DFT results

r²SCAN + Boltzmann transport predicts that Cl/Ir(111) (fcc) with one Cl adatom per cell (slab supercell with a 102 Å² surface area per side) (remark: this method missed its lab check) has a complement of the specularity parameter, 1 - p (0 for specular scattering) of 0.676, a thickness-normalised excess resistivity Δρ·d for one surface of a thick film of 3.96 μΩ cm nm, a diffuse scattering cross section per defect of 17.4 Å² and a Δ(ρt)/n_d with n_d in nm⁻² (clean surface as reference) of 1.02 μΩ cm nm.
RPBE//rev-vdW-DF2 gives SiH2* → SiH* + H* on the Si-terminated NiSi2(111) surface (remark: not checked against measurements) a reaction energy for separately adsorbed reactants and products of -0.13 eV.
PBE0-D3(BJ)//ωB97X-D3(BJ) predicts that the gas-phase dissociative electron attachment e⁻ + SiCl2(NCMe) → SiCl(NCMe)⁻ + Cl (NCMe: acetonitrile) (remark: not checked against measurements) has an E_th (thermochemical, 0 K) of 2.54 eV.
PBEsol on rescaled r²SCAN geometries predicts that a free-standing 0.75 nm thick (110) film of CoSi2 (Fm-3m) (4 atomic layers, with 5 H atoms/nm² adsorbed in an ordered layer on the top face, 300 K, current along [001]) (remark: not checked against measurements) has a conductance per unit width in the ballistic limit of 4.84 G₀/nm, a Sharvin conductance per unit area of 0.499 ×10¹⁵ S/m², a ratio of ballistic conductance per cross-sectional area to that of the bulk of 0.620, a conductivity ratio σ/σ_bulk assuming equal, constant relaxation times of 0.251 and a ballistic conductance normalised by that of the bare film for the same transport direction of 0.743.
rev-vdW-DF2 gives gaseous Ti(C8H11)2Cl2 (C8H11 has SMILES Cc1c[c-](C)cc1C) (from the crystal with space group C2/c, 2 formula units per primitive cell) an electric dipole moment of 4.64 D, a ⟨Ti–Cl⟩ of 2.333 angstrom and a ⟨Ti–C⟩ of 2.427 angstrom.
HSE06 on r²SCAN geometries predicts that an O atom (bonded to 2 In and 1 Zn; 3.01 Å from the defect) at interstitial H (charge -1; as H on metal; nearest metals Zn at 1.6 Å, Zn at 1.7 Å, In at 3.3 Å, Zn at 3.4 Å and Zn at 3.4 Å) in reduced-density amorphous InGaZnO4 (ρ = 5.24 g cm⁻³) (remark: such values missed their lab check; a learned potential made the glass; usually not the lowest form at this charge) has a ¹⁷O QCC (C_Q) of 5.05 MHz.
RPBE gives an Ir_Cu center in fcc Cu (remark: the same calculation in PBEsol missed its lab check) a one third of the trace of the isotropic elastic dipole tensor, Tr(P)/3 (positive if the defect expands the lattice) of 2.3 eV.
HSE06 predicts that the (V_Ga + B_Ga) complex in hexagonal GaN (charge -1, spin 1, about C1 symmetry, nucleus: Ga with 4 N at 1.92 to 1.99 Å, 3.62 Å from the atom with the most spin) has a ⁶⁹Ga nuclear quadrupole coupling eQV_zz/h of 16.6 MHz, a η_Q of 0.74, a spin-up minus spin-down electron count in the atom's Voronoi cell of -0.006 electrons, a l = 0 projected spin population in the atom's PAW sphere of -0.006 electrons, a p-orbital spin population in the atom's PAW sphere of -0.011 electrons and a N_d↑ − N_d↓ in the atom's PAW sphere of 0.009 electrons.
r²SCAN+rVV10 predicts that the etch step *MoOF2 + *F → MoOF3(g) (the Mo is an adatom, and takes F from the terrace) on Mo(110) + 0.9 F nm⁻² (terrace) (in-plane supercell area: 1.12 nm2) (remark: not checked against measurements; a structure isn't fully relaxed) has a ΔE_rxn before desorption of the products of 0.40 eV and an energy of reaction forming the adsorbed product, lowest-energy structure found of 0.23 eV.
r²SCAN+rVV10 gives the reaction Ti-O + H2 → Ti-H + H-O of one molecule with one Ti-O bond in a-TiO2 (product state for one 1.83 Å Ti–O bond chosen for a low-energy transition state, attacked Ti bonded to 6 O, leaving O bonded to 2 Ti with a bond angle of 146°) (remark: a learned potential made the glass; other bonds change too; reducing the cations instead may be far more favourable; the attacked bond doesn't fully break) a partial charge of the attacked titanium from Bader analysis of 2.27 e, a Bader charge on the leaving O atom of -1.24 e, a net Bader charge on the reacting molecule's attacking H of -0.40 e and a Bader charge on the transferred H atom of 0.67 e.
r²SCAN+rVV10 gives one Ta atom on suspended single-layer 1H-MoSe2 with one O substituting for Se on the upper side (remark: not checked against measurements; the atom pulls one of the sheet's from its place; a trap on the path costs more to leave; leaving the opening costs more) an activation energy for passing through the sheet from above, starting from the landing site of 0.85 eV and an energy barrier for penetration through the sheet from below, measured from the landing site of 1.81 eV.
r²SCAN+rVV10 gives polar o-HfO2 with 3.12% of the cations replaced by Sr and 1.56% of the O sites left vacant as compensation ((001) film, biaxial strain ε = +1%, one quasi-random cation arrangement in a Hf31SrO63 cell) an effective coordination number of Sr of 6.3, an average bond length l_av of Sr of 2.444 angstrom, an effective coordination number of Hf of 6.6, an average bond length l_av of Hf of 2.135 angstrom, an effective coordination number of O of 3.3 and an average bond length l_av of O of 2.136 angstrom.
PBEsol gives anatase TiO2 with 4 Al for Ti and 4 Ta for Ti in 8 formula units (lowest arrangement found, stress-free, space group P2/c) (remark: not checked against measurements) a wavenumber of the lowest-lying optic mode at the Brillouin-zone centre (24-atom cell, no LO–TO splitting) of 64 cm-1 and a highest Γ-point optical phonon frequency (24-atom cell, without LO-TO splitting) of 896 cm-1.
r²SCAN+rVV10 gives a freestanding (001)-oriented tetragonal ZrO2 (P42/nmc) thin film with a thickness of 6 cation layers (symmetry-constrained bare slab at +3% biaxial strain, indexed to a 3.6 × 3.6 × 5.2 Å cell) (remark: not checked against measurements; keeps its phase only while its symmetry is held; the k-mesh can miss a band edge) an E_ea relative to the bulk conduction-band edge (mean of both sides) of 3.72 eV.
r2SCAN gives a Si dangling bond, Si_3 backbonds, near the SiO2/Si0.75Ge0.25(001) interface with Si0.75Ge0.25 pseudomorphic to Si (0.8 Å into the Si0.75Ge0.25 from interface 2, total charge 0, reaction: Si-H + HF → Si-F + H2) (remark: one path at one site in one model; not checked against measurements) a forward activation energy of 1.42 eV, a barrier height for the reverse reaction of 1.77 eV and an energy difference between final and initial states, E_f − E_i of -0.35 eV.
HSE06 ΔSCF on r²SCAN+rVV10 geometries gives a surface O atom (bonded to 2 H and 2 Al; donating an H bond to I, donating 2 H bonds to O; level with the adsorbate-free surface's top heavy atom) beside reacted HI (split into I (with no bond to the surface) and H (on O)) on hydroxylated α-Al2O3(0001) slab carrying 15.3 bridging OH groups per square nanometer of surface (θ = 0.73 nm⁻²) (remark: its lab check passed, but had no case like this; other products may be lower) an O 1s BE (vs. E_vac of the adsorbate-free surface, one-point calibration to experiment) of 537.46 eV and an O 1s relative binding energy (substrate line set to zero) of 3.31 eV.
B3LYP-D4/C-PCM with no outer waters predicts that the aqueous [NbOF3(H2O)2] complex (distorted octahedral singlet complex) has a highest harmonic vibrational frequency of 3832 cm-1.
dielectric-dependent r²SCAN hybrid on r²SCAN geometries predicts that interstitial Fe at the perfect screw dislocation in Si (Fd-3m) (Burgers vector 1/2⟨110⟩, line along ⟨110⟩, core structure: glide set, reconstructed with a double period, one defect per 15.4 Å of line) (remark: the same calculation in r2SCAN missed its lab check) has a defect–dislocation binding energy at midgap E_F, q = 0 at the core and q = +1 in the bulk, positive for attraction of 0.59 eV.
r²SCAN+rVV10 gives an unsupported 6-cation-layer (100) slab cleaved from ferroelectric o-HfO2 (Pca21) (top and bottom surfaces each with 3 adsorbed H2O per 25 Å² cell, polar direction c) (remark: not checked against measurements; some molecules are loosely bound and turn easily; sensitive to the arrangement of H) a vertical distance from cation layer 1 to cation layer 2, counted from the face where the vacuum level is higher of 2.615 angstrom, a vertical distance from cation layer 2 to cation layer 3, counted from the face where the vacuum level is higher of 2.612 angstrom, a vertical distance from cation layer 3 to cation layer 4, counted from the face where the vacuum level is higher of 2.612 angstrom, a vertical distance from cation layer 4 to cation layer 5, counted from the face where the vacuum level is higher of 2.612 angstrom and a vertical distance from cation layer 5 to cation layer 6, counted from the face where the vacuum level is higher of 2.615 angstrom.
ωB97M-V/SMD//B3LYP-D4 with 12 explicit outer waters gives the aqueous half-reaction [Ce(OH)4(H2O)2] + H⁺ + e⁻ ⇌ [Ce(OH)3(H2O)3] (remark: the method's mean absolute error on like measurements is 0.19 V) a standard electrode potential relative to the standard hydrogen electrode (SHE) of 1.49 V.
r²SCAN + Boltzmann transport with electron-phonon scattering gives Hf2NiP (P21/m) (c > a > b) (remark: this method missed its lab check on Hall coefficients for a constant mean free path; so anisotropic that a polycrystal's value can lie far from the mean) an orientation-averaged normal Hall coefficient at 295 K (low field, negative for n-type conduction) of 3.28 ×10⁻¹⁰ m³/C and a phonon-limited Hall mobility at 295 K from direction-averaged transport coefficients of 8.7 cm²/Vs.
ωB97M-V//ωB97X-D3(BJ) gives the gas-phase dissociation Se(SiMe3)2⁺ → Se(SiMe3)⁺ + SiMe3 (remark: not checked against measurements) a dissociation energy (T = 0 K) of 4.19 eV.
PBEsol gives a single Cu adatom on the Ru(0001) surface alloy with 25 at.% In in the outermost layer (remark: the same calculation in r2SCAN+rVV10 missed its lab check on metal adatoms; the added element's arrangement is assumed) an adatom binding energy relative to the free atom (negative = bound) of -3.538 eV.
r²SCAN+rVV10 predicts that polar o-HfO2 with 3.12% of the cations replaced by Mg and 1.56% of the O sites left vacant as compensation ((111)-oriented film at +2% biaxial strain, single Hf31MgO63 special quasirandom structure, lowest unconstrained polarization-switching path found for 32 formula units) (remark: not checked against measurements; the path passes a structure below both polar states) has a transition-state energy for polarization switching, relative to the initial polar state of 29.4 meV per formula unit.